Calculated properties

Na + Te system (two neutral atoms in free space), lowest electronic state obtained, classical binary collision, repulsive part of the potential only, energy in the centre-of-mass frame / scalar-relativistic r²SCAN (remark: not checked against measurements; the basis may hold a barely bound electron too tightly) / elastic momentum-transfer cross section Q_m at 3000 eV: 0.514 Å²
Ne + In system (two neutral atoms in free space), lowest electronic state obtained, classical binary collision, repulsive part of the potential only, energy in the centre-of-mass frame / scalar-relativistic MP2 (remark: not checked against measurements) / elastic momentum-transfer cross section Q_m at 100 eV: 3.46 Å² / elastic momentum-transfer cross section Q_m at 300 eV: 2.03 Å² / elastic momentum-transfer cross section Q_m at 1000 eV: 0.994 Å² / elastic momentum-transfer cross section Q_m at 3000 eV: 0.466 Å²
Be + S system (two neutral atoms in free space), lowest electronic state obtained, classical binary collision, repulsive part of the potential only, energy in the centre-of-mass frame / scalar-relativistic ωB97M-V (remark: not checked against measurements) / elastic momentum-transfer cross section Q_m at 100 eV: 1.68 Å² / elastic momentum-transfer cross section Q_m at 300 eV: 0.792 Å² / elastic momentum-transfer cross section Q_m at 1000 eV: 0.311 Å² / elastic momentum-transfer cross section Q_m at 3000 eV: 0.104 Å²
Cr + Se system (two neutral atoms in free space), lowest electronic state obtained, classical binary collision, repulsive part of the potential only, energy in the centre-of-mass frame / scalar-relativistic PBE0 (remark: not checked against measurements) / elastic momentum-transfer cross section Q_m at 100 eV: 3.82 Å² / elastic momentum-transfer cross section Q_m at 300 eV: 2.35 Å² / elastic momentum-transfer cross section Q_m at 1000 eV: 1.21 Å² / elastic momentum-transfer cross section Q_m at 3000 eV: 0.600 Å²
He + Y system (two neutral atoms in free space), lowest electronic state obtained, classical binary collision, repulsive part of the potential only, energy in the centre-of-mass frame / scalar-relativistic Hartree-Fock (remark: not checked against measurements) / elastic momentum-transfer cross section Q_m at 100 eV: 1.70 Å² / elastic momentum-transfer cross section Q_m at 300 eV: 0.819 Å² / elastic momentum-transfer cross section Q_m at 1000 eV: 0.308 Å² / elastic momentum-transfer cross section Q_m at 3000 eV: 0.105 Å²
an isolated pair of neutral B and Ba atoms, lowest electronic state found, classical scattering by the repulsive part of the potential, by centre-of-mass energy / scalar-relativistic MP2 (remark: not checked against measurements) / elastic momentum-transfer cross section Q_m at 100 eV: 3.03 Å² / elastic momentum-transfer cross section Q_m at 300 eV: 1.63 Å² / elastic momentum-transfer cross section Q_m at 1000 eV: 0.738 Å² / elastic momentum-transfer cross section Q_m at 3000 eV: 0.310 Å²
isolated system of two neutral potassium atoms, lowest electronic state obtained, classical binary collision, repulsive part of the potential only, energy in the centre-of-mass frame / scalar-relativistic ωB97M-V (remark: not checked against measurements) / elastic momentum-transfer cross section Q_m at 100 eV: 3.86 Å² / elastic momentum-transfer cross section Q_m at 300 eV: 2.08 Å² / elastic momentum-transfer cross section Q_m at 1000 eV: 0.940 Å² / elastic momentum-transfer cross section Q_m at 3000 eV: 0.407 Å²
He + Nb system (two neutral atoms in free space), lowest electronic state obtained, classical binary collision, repulsive part of the potential only, energy in the centre-of-mass frame / scalar-relativistic ωB97M-V (remark: not checked against measurements) / elastic momentum-transfer cross section Q_m at 100 eV: 1.63 Å² / elastic momentum-transfer cross section Q_m at 300 eV: 0.813 Å² / elastic momentum-transfer cross section Q_m at 1000 eV: 0.320 Å² / elastic momentum-transfer cross section Q_m at 3000 eV: 0.110 Å²
an isolated pair of neutral Ti and I atoms, lowest electronic state found, classical scattering by the repulsive part of the potential, by centre-of-mass energy / scalar-relativistic PBE0 (remark: not checked against measurements) / elastic momentum-transfer cross section Q_m at 100 eV: 4.85 Å² / elastic momentum-transfer cross section Q_m at 300 eV: 2.93 Å² / elastic momentum-transfer cross section Q_m at 1000 eV: 1.48 Å² / elastic momentum-transfer cross section Q_m at 3000 eV: 0.756 Å²
S + Sr system (two neutral atoms in free space), lowest electronic state obtained, classical binary collision, repulsive part of the potential only, energy in the centre-of-mass frame / scalar-relativistic LDA (remark: not checked against measurements) / elastic momentum-transfer cross section Q_m at 100 eV: 4.03 Å² / elastic momentum-transfer cross section Q_m at 300 eV: 2.38 Å² / elastic momentum-transfer cross section Q_m at 1000 eV: 1.13 Å² / elastic momentum-transfer cross section Q_m at 3000 eV: 0.540 Å²
S + As system (two neutral atoms in free space), lowest electronic state obtained, classical binary collision, repulsive part of the potential only, energy in the centre-of-mass frame / scalar-relativistic PBE0 (remark: not checked against measurements) / elastic momentum-transfer cross section Q_m at 100 eV: 3.54 Å² / elastic momentum-transfer cross section Q_m at 300 eV: 2.04 Å² / elastic momentum-transfer cross section Q_m at 1000 eV: 1.03 Å² / elastic momentum-transfer cross section Q_m at 3000 eV: 0.487 Å²
Os + Pt system (two neutral atoms in free space), lowest electronic state obtained, classical binary collision, repulsive part of the potential only, energy in the centre-of-mass frame / scalar-relativistic Hartree-Fock (remark: not checked against measurements) / elastic momentum-transfer cross section Q_m at 100 eV: 5.40 Å² / elastic momentum-transfer cross section Q_m at 300 eV: 3.66 Å² / elastic momentum-transfer cross section Q_m at 1000 eV: 2.23 Å² / elastic momentum-transfer cross section Q_m at 3000 eV: 1.32 Å²
Re + Au system (two neutral atoms in free space), lowest electronic state obtained, classical binary collision, repulsive part of the potential only, energy in the centre-of-mass frame / scalar-relativistic MP2 (remark: not checked against measurements; less sure, as one determinant describes the pair poorly) / elastic momentum-transfer cross section Q_m at 100 eV: 5.54 Å² / elastic momentum-transfer cross section Q_m at 300 eV: 3.72 Å²
Ge + Lu system (two neutral atoms in free space), lowest electronic state obtained, classical binary collision, repulsive part of the potential only, energy in the centre-of-mass frame / scalar-relativistic Hartree-Fock (remark: not checked against measurements) / elastic momentum-transfer cross section Q_m at 100 eV: 4.61 Å² / elastic momentum-transfer cross section Q_m at 300 eV: 2.91 Å² / elastic momentum-transfer cross section Q_m at 1000 eV: 1.64 Å² / elastic momentum-transfer cross section Q_m at 3000 eV: 0.921 Å²
B + S system (two neutral atoms in free space), lowest electronic state obtained, classical binary collision, repulsive part of the potential only, energy in the centre-of-mass frame / scalar-relativistic MP2 (remark: not checked against measurements) / elastic momentum-transfer cross section Q_m at 100 eV: 1.87 Å² / elastic momentum-transfer cross section Q_m at 300 eV: 0.906 Å² / elastic momentum-transfer cross section Q_m at 1000 eV: 0.364 Å² / elastic momentum-transfer cross section Q_m at 3000 eV: 0.130 Å²
S + Zn system (two neutral atoms in free space), lowest electronic state obtained, classical binary collision, repulsive part of the potential only, energy in the centre-of-mass frame / scalar-relativistic MP2 (remark: not checked against measurements) / elastic momentum-transfer cross section Q_m at 100 eV: 3.04 Å² / elastic momentum-transfer cross section Q_m at 300 eV: 1.81 Å² / elastic momentum-transfer cross section Q_m at 1000 eV: 0.959 Å² / elastic momentum-transfer cross section Q_m at 3000 eV: 0.453 Å²
C + Ba system (two neutral atoms in free space), lowest electronic state obtained, classical binary collision, repulsive part of the potential only, energy in the centre-of-mass frame / scalar-relativistic Hartree-Fock (remark: not checked against measurements) / elastic momentum-transfer cross section Q_m at 100 eV: 3.10 Å² / elastic momentum-transfer cross section Q_m at 300 eV: 1.76 Å² / elastic momentum-transfer cross section Q_m at 1000 eV: 0.816 Å² / elastic momentum-transfer cross section Q_m at 3000 eV: 0.354 Å²
an isolated pair of neutral Ar and Pt atoms, lowest electronic state found, classical scattering by the repulsive part of the potential, by centre-of-mass energy / scalar-relativistic PBE0 (remark: not checked against measurements) / elastic momentum-transfer cross section Q_m at 100 eV: 4.19 Å² / elastic momentum-transfer cross section Q_m at 300 eV: 2.65 Å² / elastic momentum-transfer cross section Q_m at 1000 eV: 1.47 Å² / elastic momentum-transfer cross section Q_m at 3000 eV: 0.761 Å²
isolated system of two neutral aluminum atoms, lowest electronic state obtained, classical binary collision, repulsive part of the potential only, energy in the centre-of-mass frame / scalar-relativistic LDA (remark: not checked against measurements) / elastic momentum-transfer cross section Q_m at 100 eV: 2.55 Å² / elastic momentum-transfer cross section Q_m at 300 eV: 1.38 Å² / elastic momentum-transfer cross section Q_m at 1000 eV: 0.603 Å² / elastic momentum-transfer cross section Q_m at 3000 eV: 0.238 Å²
Tc + Au system (two neutral atoms in free space), lowest electronic state obtained, classical binary collision, repulsive part of the potential only, energy in the centre-of-mass frame / scalar-relativistic r²SCAN (remark: not checked against measurements) / elastic momentum-transfer cross section Q_m at 100 eV: 5.19 Å² / elastic momentum-transfer cross section Q_m at 300 eV: 3.43 Å² / elastic momentum-transfer cross section Q_m at 1000 eV: 2.03 Å² / elastic momentum-transfer cross section Q_m at 3000 eV: 1.14 Å²
Be + Kr system (two neutral atoms in free space), lowest electronic state obtained, classical binary collision, repulsive part of the potential only, energy in the centre-of-mass frame / scalar-relativistic r²SCAN (remark: not checked against measurements) / elastic momentum-transfer cross section Q_m at 100 eV: 2.37 Å² / elastic momentum-transfer cross section Q_m at 300 eV: 1.17 Å² / elastic momentum-transfer cross section Q_m at 1000 eV: 0.494 Å² / elastic momentum-transfer cross section Q_m at 3000 eV: 0.187 Å²
an isolated pair of neutral Ge and Ir atoms, lowest electronic state found, classical scattering by the repulsive part of the potential, by centre-of-mass energy / scalar-relativistic r²SCAN (remark: not checked against measurements) / elastic momentum-transfer cross section Q_m at 100 eV: 4.58 Å² / elastic momentum-transfer cross section Q_m at 300 eV: 3.01 Å² / elastic momentum-transfer cross section Q_m at 1000 eV: 1.71 Å² / elastic momentum-transfer cross section Q_m at 3000 eV: 0.960 Å²
an isolated pair of neutral Zn atoms, lowest electronic state found, classical scattering by the repulsive part of the potential, by centre-of-mass energy / scalar-relativistic ωB97M-V (remark: not checked against measurements) / elastic momentum-transfer cross section Q_m at 100 eV: 3.65 Å² / elastic momentum-transfer cross section Q_m at 300 eV: 2.29 Å² / elastic momentum-transfer cross section Q_m at 1000 eV: 1.22 Å² / elastic momentum-transfer cross section Q_m at 3000 eV: 0.616 Å²
K + Zr system (two neutral atoms in free space), lowest electronic state obtained, classical binary collision, repulsive part of the potential only, energy in the centre-of-mass frame / scalar-relativistic MP2 (remark: not checked against measurements) / elastic momentum-transfer cross section Q_m at 100 eV: 4.28 Å² / elastic momentum-transfer cross section Q_m at 300 eV: 2.53 Å² / elastic momentum-transfer cross section Q_m at 1000 eV: 1.27 Å²